Simulation summary

## HfTaC$_{2}$ (P4/mmm), neutral Hf vacancy defect, supercell of 32 atoms
DFT-LDA results
mean density of states in a window of roughly ±0.4 eV centred on E$_{F}$: 0.254 states/eV per atom